r2SCAN predicts that the (100) surface of Zr4Pt5Sn4 [P-43m] has an electron work function of 4.08 eV.

r2SCAN gives a (101) slab of cobalt digermanide (CoGe2) [No. 140] an electron work function of 4.62 eV.

r2SCAN+rVV10 predicts that the (102) LaCuAs2 surface [No. 129] has an electron work function of 3.80 eV.

r2SCAN predicts that the (110) NdNi4In surface [No. 216] (NM calculation) has an electron work function of 3.92 eV.

r2SCAN+rVV10 gives a (10-11) slab of molybdenum tetraboride (MoB4) [No. 194] an electron work function of 5.15 eV.

r2SCAN+rVV10 predicts that the (113) InTe3 surface [No. 129] has an electron work function of 4.36 eV.

r2SCAN predicts that the (01-11) AgAu2 surface [No. 164] has an electron work function of 4.88 eV.

r2SCAN predicts that the (010) Ti3Co4Sb3 surface [No. 44] has an electron work function of 4.32 eV.

r2SCAN predicts that the (331) C15 HfCo2 surface has an electron work function of 3.88 eV.

r2SCAN gives the (201) HoCoSn surface [No. 62] an electron work function of 3.81 eV.

r2SCAN predicts that the (111) YPt5Al surface [No. 123] has an electron work function of 4.47 eV.

r2SCAN predicts that the (111) CrB-type HfAl surface [No. 63] has an electron work function of 4.27 eV.

r2SCAN+rVV10 gives the (001) RaLa3Ga4 surface [No. 59] an electron work function of 2.10 eV.

r2SCAN+rVV10 predicts that the (10-12) surface of Rb2Na [P63/mmc] has an electron work function of 2.08 eV.

r2SCAN predicts that the (001) surface of LaIr2Si2 [I4/mmm] (another cut) has an electron work function of 2.27 eV.

r2SCAN gives the (001) MoAs2Se surface [No. 2] an electron work function of 4.63 eV.

r2SCAN predicts that the (021) surface of CoCu2In3 [Cmmm] has an electron work function of 4.26 eV.

r2SCAN+rVV10 predicts that the (001) CsW2ReTe3 surface [No. 11] has an electron work function of 2.52 eV.

r2SCAN gives the (3-1-21) surface of Hf10Ge7 [P-31m] an electron work function of 4.08 eV.

r2SCAN gives the (010) surface of TaIrAu [Pnma] an electron work function of 5.12 eV.

r2SCAN gives the (100) surface of LaFe4P2 [P42/mnm] an electron work function of 4.34 eV.

PBEsol predicts that the (10-1) Pt2GeSi surface [No. 11] has an electron work function of 4.98 eV.

r2SCAN gives the (11-20) NiCuGe surface [No. 194] (NM calculation) an electron work function of 4.83 eV.

PBEsol gives the (11-1) La4Au9Ga24 surface [No. 12] an electron work function of 4.44 eV.